According to HSE06, as a correction to r²SCAN+rVV10, the (010) surface of InNbO4 (space group P2/c) has an IP (HSE06) of 7.95 eV and an electron affinity χ of the lowest-energy surface calculated with HSE06 of 3.10 eV.
According to HSE06, Nb2ThCaO8 (space group C2, No. 5) has a computed E_g^dir of 5.50 eV.
At the r2SCAN level, Hf8Y16ON23 (space group Immm, No. 71) (no spin) shows a heat of formation of -2.0 eV per atom.
At the a hydrogen-like model (on r²SCAN's band mass) level, Li replacing Zn (Li_{Zn}) in Zn4SeS3 (space group R3m, No. 160) (remark: a hydrogen-like estimate) shows a defect acceptor level above the valence band edge of 0.13 eV and a depth of the defect's deepest level from the nearer band edge of 0.13 eV.
At the evGW0 from r²SCAN level, CuGe12Si16As3 (space group P1, No. 1) shows an evGW0 direct band gap of 0.80 eV.
According to r2SCAN, a (331)-oriented AgZrSc2 surface (space group Fm-3m, No. 225) has a surface energy of 1.3 J/m².
At the r2SCAN level, a dilute Hf solute in HfV47N24 (space group Cm) shows a solution energy E_sol of the solute of -0.22 eV, an enthalpy of solution of the dopant at saturation of 1.17 eV, a solute misfit volume ΔV of 7.2 Å3 and a binding energy of the impurity-vacancy pair of 0.27 eV.
At the r²SCAN+rVV10 level, the (210) surface of Cu2Ga2Te3Se (space group C2) shows a surface energy of 0.6 J/m².